PBEsol run on K₄HF₃ (#221) finished: me* = 0.93 mₑ
LDA run on ZnSiN₂ (zinc silicon nitride) (#156), at 1.5 gigapascals finished: me* = 0.26 mₑ
PW91 run on YGaN₂ (#115), +1.5% biaxial strain parallel to (110), zero out-of-plane strain finished: me* = 0.21 mₑ
PBEsol+D3(BJ) run on GaAl₂P₂As (#119) (remark: doubtful) finished: me* = 0.32 mₑ